{"compound": "Zr4HfTaMo2C8", "space_group": "C2/m", "method": "SevenNet-0 (machine-learned potential)", "ΔEf [eV atom⁻¹]": -0.6}
{"compound": "Y2ScAs2", "space_group": "P4/mbm", "system": "Sb-for-As substitution (Sb_As), 1 in every 12 substituted", "method": "r2SCAN meta-GGA", "density of states within about 0.4 eV of the Fermi energy [states/eV per atom]": 0.685}
{"compound": "Ni (111) surface", "system": "thickness t = 14.0 Å", "method": "r2SCAN meta-GGA", "density of states within about 0.2 eV of the Fermi energy [states/eV per atom]": 1.124, "DOS spin polarization near EF [%]": -73.84, "highest spin magnetic moment among all atomic sites [μB]": 0.798}
{"compound": "MgPt5Pd2", "space_group": "I4/mmm", "system": "(100) surface, 3.9 Å film", "method": "r2SCAN meta-GGA", "theoretical bandgap [eV]": 0.0}
{"compound": "Ir2Co3", "space_group": "I4/mmm", "system": "(110) surface, 7.5 Å film", "method": "PET-OMat-S (machine-learned potential)", "γ_surf [J/m^2]": 2.6}
{"compound": "Nb3Au2 (110) surface", "space_group": "I4/mmm", "system": "thickness t = 9.5 Å", "method": "r2SCAN+SOC", "theoretical bandgap [eV]": 0.0}
{"compound": "LaCrAs2", "space_group": "R-3m", "system": "(11-20) surface, 6.0 Å film", "method": "GAM", "remark": "doubtful: it includes the strain energy of another functional's geometry", "γ_surf [J/m^2]": 0.7}
{"compound": "L12 TaRh3", "system": "Mg-for-Ta substitution (Mg_Ta), 1 in every 8 substituted", "method": "optB88-vdW", "density of states within about 0.4 eV of the Fermi energy [states/eV per atom]": 0.681}